Relaxed structures from a DFT study of these cases:
- a Zn vacancy with added 2 H near the interface of amorphous Al2O3 on ZnO(11-20)
- a Zn vacancy near the interface of amorphous Al2O3 on ZnO(11-20)

They can include metastable forms and reference structures, such as a clean host or a free molecule. Learned potentials proposed many of the starting structures, and made any amorphous part.

A periodic cell (Al50H2O139Zn63, charge +1, net moment 1 μB), relaxed in r2SCAN:
254
Lattice="11.2082 0 0 0 10.4233 0 0 0 24.4161" pbc="T T T"
Zn 7.528 2.703 0.24
O 3.95 7.16 0.513
O 9.699 1.727 0.583
Zn 3.834 5.159 0.609
O 7.571 10.051 0.588
Zn 9.566 10.197 0.585
O 7.551 4.609 0.698
O 3.79 2.077 0.839
Zn 1.871 2.612 0.783
O 1.873 4.612 0.751
O 9.478 7.276 0.839
Zn 1.994 7.908 0.764
Zn 7.643 7.933 0.815
O 2.005 9.808 0.813
Zn 3.75 0.069 0.923
Zn 9.309 5.245 0.933
O 6.725 2.09 2.18
Zn 10.349 2.525 2.246
Zn 6.637 5.215 2.244
Zn 6.735 0.136 2.29
O 4.728 4.657 2.288
Zn 4.826 7.813 2.252
O 4.881 9.804 2.341
O 10.387 9.773 2.348
Zn 1.036 10.405 2.349
O 1.043 1.97 2.385
Zn 4.884 2.69 2.387
O 10.41 4.523 2.371
O 1.13 7.183 2.433
O 6.683 7.212 2.353
Zn 10.484 7.817 2.427
Zn 1.039 5.23 2.456
Zn 7.614 2.637 3.836
O 3.909 1.982 3.948
O 9.473 1.973 3.923
O 7.581 4.609 3.916
Zn 3.869 5.247 3.947
O 3.914 7.226 3.918
O 7.609 9.805 3.901
Zn 2.03 2.584 3.97
O 2.023 4.565 4.004
Zn 9.457 5.179 3.984
O 9.485 7.161 3.999
Zn 7.62 7.82 3.959
Zn 2.047 7.851 4.019
O 2.036 9.82 3.991
Zn 3.912 10.42 3.951
Zn 9.478 10.42 3.952
Zn 6.706 0.005 5.528
O 6.705 1.982 5.498
Zn 10.424 2.581 5.53
Zn 6.686 5.216 5.534
O 1.089 1.966 5.593
Zn 4.845 2.628 5.553
O 4.809 4.607 5.567
O 10.426 4.559 5.588
Zn 1.078 5.2 5.606
O 1.101 7.181 5.628
O 6.695 7.193 5.592
Zn 4.834 7.813 5.561
Zn 10.432 7.794 5.592
O 4.837 9.792 5.585
O 10.424 9.775 5.579
Zn 1.077 10.415 5.583
Zn 3.856 0.032 7.123
Zn 7.645 2.589 7.109
O 7.631 4.564 7.144
O 7.636 9.759 7.149
O 9.507 1.936 7.168
O 3.906 1.986 7.165
Zn 2.035 2.611 7.186
O 2.03 4.585 7.222
Zn 3.894 5.213 7.195
Zn 9.505 5.168 7.214
O 9.504 7.15 7.215
O 3.917 7.209 7.224
Zn 2.03 7.789 7.24
Zn 7.638 7.779 7.204
O 2.026 9.771 7.214
Zn 9.507 10.382 7.206
O 6.73 1.938 8.746
Zn 6.69 5.177 8.743
Zn 1.041 0.005 8.762
O 1.115 1.957 8.818
Zn 10.443 2.543 8.779
Zn 4.849 2.576 8.801
O 10.444 4.518 8.831
O 4.822 4.571 8.817
O 6.691 7.168 8.849
Zn 10.452 7.749 8.813
O 4.857 9.825 8.802
Zn 6.814 10.407 8.779
Zn 1.103 5.142 8.861
O 1.124 7.142 8.888
Zn 4.827 7.77 8.86
O 10.424 9.73 8.853
H 4.495 10.371 9.53
O 3.968 1.822 10.344
Zn 7.686 2.543 10.336
O 7.642 4.514 10.316
O 9.532 1.819 10.391
Zn 2.167 2.516 10.392
O 9.521 7.071 10.408
O 1.891 9.714 10.438
O 7.642 9.66 10.382
O 2.046 4.529 10.473
Zn 3.921 5.147 10.464
Zn 9.516 5.08 10.478
O 3.963 7.173 10.506
Zn 2.082 7.7 10.483
Zn 7.649 7.679 10.477
Zn 9.525 10.253 10.539
H 2.74 10.159 10.595
Zn 10.561 2.385 11.942
O 1.235 1.792 12.038
O 6.788 1.824 11.994
Zn 4.834 2.342 11.998
Zn 6.774 5.054 12.01
Zn 6.788 10.24 12.042
O 10.499 4.348 12.067
O 4.89 4.458 12.073
Zn 10.423 7.567 12.072
Zn 1.127 5.081 12.181
O 1.173 7.126 12.206
O 6.713 7.052 12.245
Zn 4.861 7.789 12.177
O 10.404 9.552 12.218
Zn 1.024 10.259 12.293
O 4.99 9.715 12.468
O 8.004 4.108 13.128
O 9.196 6.498 13.211
O 2.539 9.375 13.163
O 7.951 9.295 13.308
O 9.312 1.516 13.396
O 3.639 1.634 13.39
Al 7.753 2.419 13.387
O 2.45 4.194 13.351
O 3.718 6.746 13.412
Al 2.097 2.457 13.539
Al 4.015 4.986 13.579
Al 7.822 7.546 13.599
Al 2.243 7.701 13.554
Al 9.65 4.807 13.656
Al 9.558 9.914 13.936
Al 3.797 10.388 13.932
O 0.587 2.855 14.343
O 0.203 5.519 14.354
O 11.153 0.234 14.555
O 5.349 9.968 14.667
O 6.777 1.936 14.765
Al 10.4 1.936 14.825
O 4.915 4.186 14.85
O 9.909 8.315 14.862
O 9.527 3.672 15.082
O 1.355 8.075 15.086
Al 11.123 7.04 15.164
Al 1.292 4.309 15.33
O 7.487 7.302 15.34
Al 6.833 0.227 15.363
O 2.619 0.242 15.536
O 8.6 10.422 15.526
O 2.742 5.501 15.715
Al 1.042 9.816 15.667
O 2.485 2.953 15.877
Al 6.177 3.181 15.912
O 6.887 4.819 16.238
Al 3.787 4.102 16.271
O 4.956 7.672 16.312
Al 8.944 7.729 16.307
Al 6.278 6.473 16.436
O 10.208 1.791 16.594
O 10.291 6.612 16.651
Al 3.2 1.483 16.822
Al 9.986 3.541 16.794
O 4.696 2.615 16.882
O 0.362 4.351 16.889
O 6.36 0.025 17.043
Al 3.443 6.701 16.977
Al 9.506 0.17 17.094
O 11.174 9.728 17.182
O 7.311 2.703 17.309
O 4.587 5.343 17.453
Al 5.038 9.078 17.616
O 1.74 6.804 17.728
O 8.758 8.792 17.679
O 3.921 0.01 17.798
Al 7.449 4.522 17.896
Al 0.196 5.89 17.995
O 7.242 6.586 17.967
Al 7.048 1.23 18.209
O 9.209 4.401 18.155
O 2.156 1.56 18.378
O 3.91 7.843 18.421
O 8.704 0.727 18.608
O 2.811 4.126 18.843
Al 11.136 9.012 18.849
Al 7.615 8.084 18.867
Al 4.528 4.491 19.042
Al 1.349 3.023 19.076
O 10.705 7.291 19.123
O 6.162 9.091 19.127
Al 2.851 0.122 19.177
O 6.284 4.143 19.213
Al 2.385 7.635 19.154
O 1.66 9.226 19.302
O 10.886 2.37 19.352
O 0.422 4.733 19.417
Al 9.993 3.931 19.753
O 6.307 1.457 19.892
Al 9.707 1.245 20.084
O 10.413 9.934 20.178
O 8.665 2.759 20.311
Al 5.747 10.243 20.437
Al 6.989 3.114 20.514
O 2.194 6.623 20.49
O 8.17 7.719 20.49
Al 9.815 6.948 20.646
O 3.939 10.296 20.634
Al 2.321 4.786 20.66
O 1.8 3.005 20.847
O 4.199 4.724 20.778
O 9.495 5.217 20.907
O 6.886 4.367 21.794
O 11.049 7.628 21.766
O 6.66 9.641 21.827
O 1.399 0.146 22.021
O 10.157 1.155 21.965
Al 10.898 9.904 21.952
Al 5.294 5.069 22.102
O 5.471 6.83 22.138
Al 1.618 7.075 22.145
Al 7.116 7.771 22.111
Al 1.663 1.953 22.197
Al 3.156 10.099 22.325
O 1.829 5.246 22.357
Al 8.659 4.927 22.503
O 2.948 8.259 22.526
O 3.316 1.563 22.714
O 8.492 6.778 22.777
O 8.789 3.283 23.107
Al 10.129 2.251 23.364
Al 4.591 7.911 23.402
O 10.18 9.209 23.442
O 0.687 2.763 23.485
O 4.634 4.163 23.501
O 6.136 1.565 23.619
O 10.306 5.306 23.597
Al 10.237 7.348 23.554
O 4.529 9.799 23.567
Al 6.374 10.154 23.597
Al 4.565 2.386 23.665
Al 0.848 5.054 23.767
O 6.404 8.239 23.801
O 0.888 6.968 23.912

A periodic cell (Al50H2O139Zn63, charge +1, net moment 1 μB), relaxed in r2SCAN:
254
Lattice="11.2082 0 0 0 10.4233 0 0 0 24.4161" pbc="T T T"
Zn 7.527 2.702 0.248
O 3.942 7.164 0.515
O 9.682 1.733 0.581
Zn 3.829 5.161 0.613
O 7.556 10.054 0.6
Zn 9.552 10.2 0.592
O 1.866 4.616 0.748
O 7.545 4.609 0.701
O 3.781 2.08 0.838
Zn 1.862 2.615 0.781
O 9.468 7.282 0.842
Zn 1.988 7.913 0.769
Zn 7.632 7.939 0.826
O 1.993 9.813 0.806
Zn 3.74 0.07 0.935
Zn 9.301 5.25 0.939
O 6.716 2.091 2.187
Zn 10.337 2.526 2.25
Zn 6.631 5.215 2.249
Zn 6.719 0.136 2.308
O 4.721 4.659 2.291
Zn 4.815 7.816 2.266
Zn 1.024 10.406 2.345
O 1.031 1.972 2.381
Zn 4.875 2.69 2.389
O 10.402 4.525 2.374
O 1.119 7.184 2.431
O 6.672 7.213 2.36
Zn 10.473 7.821 2.435
O 4.864 9.806 2.356
O 10.372 9.777 2.353
Zn 1.031 5.231 2.458
Zn 7.603 2.636 3.846
O 3.896 1.979 3.944
O 9.463 1.972 3.926
O 7.572 4.609 3.922
O 3.905 7.225 3.931
O 7.592 9.806 3.92
Zn 2.019 2.583 3.967
O 2.017 4.563 4.003
Zn 3.866 5.246 3.956
Zn 9.448 5.18 3.99
O 9.472 7.162 4.002
Zn 2.035 7.848 4.022
Zn 7.605 7.82 3.972
O 2.017 9.816 3.982
Zn 3.895 10.415 3.982
Zn 9.462 10.418 3.965
O 6.7 1.98 5.508
Zn 4.833 2.611 5.548
Zn 10.419 2.576 5.532
Zn 6.677 5.215 5.544
O 1.082 1.963 5.593
O 4.803 4.595 5.573
O 10.419 4.555 5.592
Zn 1.072 5.194 5.608
O 1.085 7.173 5.626
O 6.68 7.192 5.603
Zn 4.818 7.828 5.58
Zn 10.417 7.795 5.599
O 4.811 9.803 5.614
O 10.405 9.776 5.594
Zn 1.068 10.408 5.581
Zn 6.682 10.421 5.555
Zn 7.657 2.572 7.114
O 9.518 1.929 7.178
O 3.907 1.971 7.174
Zn 2.043 2.59 7.179
O 2.036 4.564 7.215
O 7.623 4.553 7.152
Zn 3.889 5.238 7.19
Zn 9.495 5.166 7.216
O 9.477 7.147 7.216
O 3.909 7.21 7.239
Zn 2.029 7.791 7.23
Zn 7.61 7.8 7.218
O 2.023 9.767 7.192
O 7.596 9.775 7.191
Zn 9.464 10.373 7.222
Zn 3.904 10.402 7.267
Zn 4.939 2.649 8.671
Zn 6.699 5.213 8.744
Zn 1.038 10.401 8.731
O 1.142 1.937 8.837
O 6.746 1.93 8.759
Zn 10.456 2.529 8.783
O 10.446 4.503 8.83
O 4.828 4.587 8.815
Zn 1.103 5.122 8.842
Zn 10.44 7.745 8.804
Zn 6.626 10.363 8.814
O 1.103 7.11 8.862
O 6.667 7.18 8.862
Zn 4.811 7.917 8.866
O 10.422 9.725 8.852
O 4.746 9.867 8.945
H 4.186 0.993 10.164
Zn 7.718 2.538 10.33
O 7.646 4.512 10.311
H 2.876 9.879 10.332
O 9.568 1.829 10.416
O 4.04 1.943 10.365
Zn 2.094 2.537 10.429
Zn 3.936 5.179 10.449
O 9.521 7.071 10.411
O 1.93 9.657 10.378
O 7.654 9.678 10.373
O 2.067 4.518 10.466
Zn 9.523 5.079 10.474
O 3.953 7.165 10.502
Zn 2.058 7.633 10.459
Zn 7.652 7.704 10.461
Zn 9.528 10.26 10.532
O 6.807 1.835 12.004
Zn 10.603 2.381 11.974
Zn 6.799 5.083 11.998
Zn 6.81 10.24 12.027
O 1.29 1.794 12.083
Zn 4.92 2.438 12.148
O 10.507 4.35 12.067
O 4.901 4.472 12.074
Zn 10.427 7.584 12.065
Zn 4.859 7.804 12.144
Zn 1.136 5.07 12.184
O 1.176 7.115 12.206
O 6.713 7.066 12.246
O 10.457 9.571 12.207
Zn 1.101 10.254 12.201
O 5.013 9.726 12.463
O 8.009 4.12 13.126
O 2.565 9.373 13.146
O 9.204 6.509 13.211
O 7.988 9.301 13.287
O 9.324 1.519 13.402
O 3.68 1.632 13.391
Al 7.777 2.431 13.396
O 2.463 4.196 13.351
O 3.73 6.761 13.413
Al 2.249 7.707 13.541
Al 4.017 5.01 13.579
Al 7.83 7.559 13.59
Al 2.142 2.456 13.659
Al 9.654 4.817 13.653
Al 9.586 9.929 13.923
Al 3.831 10.375 13.909
O 0.563 2.884 14.324
O 0.203 5.533 14.351
O 11.157 0.254 14.574
O 5.371 9.964 14.668
O 6.783 1.949 14.764
Al 10.402 1.944 14.834
O 4.921 4.191 14.837
O 9.928 8.332 14.859
O 9.517 3.685 15.085
O 1.368 8.083 15.078
Al 11.132 7.054 15.16
Al 1.278 4.334 15.312
O 7.499 7.318 15.336
Al 6.842 0.239 15.37
O 8.605 0.003 15.525
O 2.625 0.246 15.513
O 2.738 5.497 15.714
Al 1.046 9.819 15.661
O 2.503 2.93 15.766
Al 6.181 3.191 15.913
O 6.888 4.828 16.235
Al 3.785 4.1 16.252
O 4.96 7.673 16.311
Al 8.958 7.749 16.298
Al 6.292 6.487 16.427
O 10.206 1.805 16.601
O 10.3 6.622 16.646
Al 3.211 1.467 16.803
Al 9.986 3.554 16.793
O 4.681 2.617 16.866
O 0.373 4.35 16.884
O 6.36 0.038 17.048
Al 3.449 6.7 16.978
Al 9.511 0.179 17.093
O 11.178 9.732 17.181
O 7.302 2.713 17.313
O 4.583 5.335 17.443
Al 5.041 9.078 17.618
O 1.746 6.809 17.725
O 8.761 8.796 17.679
O 3.916 0.004 17.786
Al 7.446 4.537 17.898
Al 0.2 5.897 17.995
O 7.237 6.59 17.969
Al 7.052 1.238 18.214
O 9.21 4.412 18.154
O 2.156 1.566 18.349
O 3.917 7.84 18.422
O 8.707 0.733 18.606
O 2.809 4.122 18.828
Al 11.136 9.015 18.848
Al 7.617 8.089 18.866
Al 4.523 4.495 19.038
Al 1.349 3.023 19.071
O 10.706 7.294 19.123
O 6.163 9.097 19.127
Al 2.849 0.131 19.169
O 6.279 4.149 19.212
Al 2.389 7.641 19.153
O 1.662 9.233 19.295
O 10.887 2.374 19.353
O 0.426 4.735 19.413
Al 9.993 3.937 19.753
O 6.307 1.462 19.893
Al 9.707 1.249 20.086
O 10.413 9.938 20.175
O 8.663 2.766 20.304
Al 5.746 10.248 20.439
Al 6.988 3.122 20.515
O 2.187 6.628 20.486
O 8.169 7.725 20.489
Al 9.812 6.956 20.648
O 3.936 10.305 20.627
Al 2.311 4.79 20.656
O 1.804 3.003 20.84
O 4.189 4.732 20.772
O 9.498 5.223 20.907
O 6.88 4.375 21.792
O 11.046 7.646 21.764
O 6.654 9.645 21.829
O 1.395 0.149 22.017
O 10.149 1.155 21.962
Al 10.893 9.902 21.953
Al 5.286 5.074 22.1
O 5.465 6.834 22.139
Al 1.613 7.083 22.144
Al 7.111 7.776 22.114
Al 1.66 1.955 22.195
Al 3.152 10.104 22.325
O 1.813 5.251 22.35
Al 8.66 4.933 22.505
O 2.946 8.263 22.521
O 3.314 1.565 22.71
O 8.492 6.784 22.773
O 8.786 3.286 23.1
Al 10.122 2.251 23.362
Al 4.586 7.915 23.406
O 10.17 9.216 23.446
O 0.68 2.759 23.481
O 4.625 4.166 23.497
O 6.132 1.569 23.621
O 10.299 5.312 23.6
Al 10.228 7.357 23.559
O 4.523 9.802 23.57
Al 6.367 10.158 23.604
Al 4.56 2.388 23.666
Al 0.841 5.067 23.769
O 6.401 8.241 23.802
O 0.882 6.976 23.91

A periodic cell (Al50H2O139Zn63, charge +1, net moment 1 μB), relaxed in r2SCAN:
254
Lattice="11.2082 0 0 0 10.4233 0 0 0 24.4161" pbc="T T T"
Zn 7.522 2.693 0.272
O 3.935 7.168 0.529
O 9.647 1.744 0.596
Zn 3.82 5.168 0.63
O 7.552 10.06 0.605
Zn 9.543 10.209 0.594
O 7.545 4.604 0.729
Zn 1.856 2.625 0.792
O 1.859 4.628 0.765
Zn 1.984 7.918 0.775
Zn 7.626 7.946 0.825
O 1.992 9.818 0.819
Zn 3.738 0.079 0.947
O 3.774 2.086 0.86
Zn 9.3 5.263 0.944
O 9.46 7.288 0.851
O 6.716 2.09 2.196
Zn 6.718 0.133 2.31
Zn 10.333 2.531 2.256
O 4.725 4.656 2.302
Zn 6.629 5.212 2.274
Zn 4.817 7.811 2.265
O 10.372 9.778 2.347
O 1.023 1.971 2.386
Zn 4.874 2.689 2.404
O 10.397 4.528 2.378
O 1.117 7.187 2.438
O 6.676 7.203 2.362
Zn 10.474 7.823 2.438
O 4.869 9.8 2.354
Zn 1.021 10.408 2.355
Zn 1.027 5.234 2.474
O 9.46 1.965 3.925
Zn 7.604 2.627 3.862
O 7.575 4.6 3.931
O 3.911 7.207 3.92
O 7.601 9.792 3.906
O 3.9 1.966 3.952
Zn 2.025 2.576 3.965
O 2.021 4.554 4.005
Zn 3.87 5.231 3.974
Zn 9.451 5.174 4.001
O 9.479 7.155 4.004
Zn 2.046 7.838 4.027
Zn 7.615 7.808 3.975
O 2.025 9.806 3.974
Zn 3.901 10.404 3.98
Zn 9.467 10.412 3.962
O 6.702 1.95 5.509
Zn 10.426 2.567 5.529
O 1.083 1.943 5.572
Zn 4.835 2.573 5.572
O 10.425 4.544 5.591
O 4.812 4.555 5.571
Zn 1.081 5.177 5.621
Zn 6.678 5.191 5.562
O 1.097 7.155 5.618
O 6.697 7.167 5.6
Zn 4.833 7.798 5.57
Zn 10.434 7.778 5.604
O 4.83 9.771 5.584
O 10.428 9.759 5.564
Zn 1.088 10.391 5.589
Zn 6.697 10.392 5.554
Zn 7.652 2.544 7.127
O 7.634 4.522 7.15
O 7.662 9.733 7.138
O 3.907 1.912 7.181
O 9.512 1.911 7.154
Zn 2.047 2.554 7.165
O 2.037 4.527 7.213
Zn 9.502 5.144 7.228
Zn 3.9 5.16 7.212
O 3.915 7.131 7.187
O 9.509 7.124 7.217
Zn 2.049 7.761 7.233
Zn 7.642 7.758 7.224
O 2.045 9.739 7.174
Zn 9.518 10.358 7.209
Zn 3.925 10.342 7.262
Zn 4.913 2.513 8.736
O 1.118 1.904 8.776
O 6.752 1.88 8.763
Zn 10.449 2.509 8.765
O 4.837 4.475 8.818
O 10.452 4.484 8.828
Zn 1.105 5.133 8.842
Zn 6.699 5.136 8.764
Zn 10.478 7.739 8.814
Zn 4.851 7.78 8.813
O 4.913 9.715 8.79
O 10.458 9.715 8.812
Zn 1.127 10.339 8.803
Zn 6.75 10.311 8.796
O 1.13 7.101 8.853
O 6.723 7.105 8.856
O 7.668 4.466 10.318
O 7.751 9.661 10.347
H 3.901 0.967 10.442
O 9.55 1.806 10.38
O 3.966 1.939 10.438
Zn 7.698 2.491 10.355
Zn 2.03 2.553 10.351
O 3.943 7.044 10.402
O 9.564 7.06 10.417
Zn 2.138 7.788 10.417
O 1.909 9.672 10.387
O 2.035 4.509 10.459
Zn 3.92 5.089 10.45
Zn 9.536 5.072 10.482
Zn 7.688 7.701 10.465
Zn 9.607 10.231 10.534
H 4.898 9.654 10.582
O 5.04 9.605 11.554
Zn 10.536 2.377 11.94
O 1.216 1.801 11.991
O 6.8 1.815 12.045
Zn 6.805 5.061 11.996
Zn 4.859 7.737 12.043
Zn 6.801 10.207 12.049
O 10.536 4.347 12.07
O 4.914 4.449 12.093
Zn 10.481 7.621 12.066
Zn 1.228 10.208 12.096
Zn 4.916 2.414 12.22
Zn 1.144 5.155 12.18
O 6.736 7.04 12.231
O 1.237 7.172 12.23
O 10.514 9.602 12.218
O 8.034 4.123 13.121
O 9.244 6.517 13.202
O 8.04 9.276 13.217
O 2.698 9.428 13.222
O 2.476 4.215 13.297
O 9.339 1.529 13.412
O 3.597 1.663 13.433
Al 7.787 2.439 13.423
Al 2.059 2.502 13.42
O 3.787 6.779 13.394
Al 9.684 4.829 13.647
Al 4.02 5.019 13.594
Al 7.857 7.553 13.559
Al 2.323 7.761 13.561
Al 9.608 9.948 13.9
Al 3.739 0.067 14.184
O 0.646 2.864 14.375
O 0.228 5.523 14.363
O 5.406 10.086 14.416
O 11.156 0.277 14.61
O 6.807 1.992 14.803
Al 10.434 1.962 14.841
O 9.985 8.357 14.824
O 4.9 4.173 14.855
O 9.547 3.689 15.067
Al 11.172 7.061 15.148
O 1.405 8.114 15.095
Al 6.767 0.245 15.337
O 7.536 7.354 15.321
Al 1.286 4.317 15.383
O 8.555 10.381 15.509
O 2.611 0.28 15.656
O 2.757 5.535 15.677
Al 1.021 9.836 15.701
Al 6.178 3.219 15.935
O 2.447 3.019 16.059
O 6.856 4.875 16.245
Al 3.79 4.135 16.292
O 4.972 7.713 16.32
Al 8.999 7.836 16.255
Al 6.329 6.557 16.411
O 10.152 1.819 16.6
O 10.308 6.681 16.635
Al 9.928 3.571 16.799
Al 3.183 1.554 16.937
O 4.704 2.645 16.915
O 0.303 4.387 16.899
O 6.327 0.063 17.036
Al 3.439 6.731 16.972
Al 9.458 0.197 17.083
O 11.14 9.756 17.2
O 7.304 2.763 17.337
O 4.524 5.357 17.491
Al 5.028 9.124 17.639
O 1.73 6.799 17.729
O 8.743 8.81 17.684
O 3.929 0.067 17.876
Al 7.407 4.599 17.919
Al 0.164 5.915 17.994
O 7.196 6.605 17.997
Al 7.013 1.269 18.202
O 9.172 4.454 18.165
O 3.875 7.891 18.405
O 2.131 1.574 18.472
O 8.666 0.75 18.61
O 2.775 4.142 18.918
Al 7.604 8.104 18.872
Al 11.105 9.039 18.859
Al 1.311 3.05 19.123
Al 4.492 4.514 19.074
O 10.685 7.316 19.129
O 6.152 9.115 19.14
Al 2.829 0.126 19.233
O 6.251 4.181 19.236
Al 2.358 7.641 19.152
O 1.632 9.233 19.32
O 10.848 2.396 19.358
O 0.381 4.761 19.425
Al 9.959 3.96 19.754
O 6.279 1.484 19.9
Al 9.672 1.269 20.085
O 10.383 9.959 20.191
O 8.637 2.785 20.328
Al 5.731 10.266 20.448
Al 6.96 3.139 20.518
O 2.183 6.643 20.505
O 8.155 7.738 20.502
Al 9.8 6.965 20.648
Al 2.31 4.803 20.695
O 3.925 10.301 20.677
O 4.183 4.736 20.818
O 1.737 3.04 20.9
O 9.467 5.239 20.92
O 6.87 4.385 21.812
O 11.027 7.641 21.778
O 6.643 9.66 21.842
O 1.377 0.158 22.038
O 10.131 1.18 21.978
Al 10.87 9.93 21.96
Al 5.282 5.086 22.129
Al 7.098 7.791 22.119
Al 1.634 1.964 22.227
O 5.454 6.848 22.155
Al 1.599 7.099 22.155
O 1.818 5.277 22.386
Al 3.136 10.114 22.355
Al 8.633 4.947 22.508
O 2.927 8.275 22.555
O 3.292 1.579 22.739
O 8.466 6.793 22.798
O 8.761 3.302 23.129
Al 10.106 2.267 23.38
Al 4.574 7.925 23.418
O 10.152 9.227 23.448
O 0.661 2.758 23.522
O 4.628 4.175 23.528
O 6.121 1.577 23.643
O 10.287 5.318 23.609
Al 10.212 7.368 23.561
O 4.512 9.813 23.591
Al 6.355 10.167 23.612
Al 4.549 2.398 23.684
Al 0.831 5.092 23.791
O 6.386 8.255 23.815
O 0.86 6.994 23.93
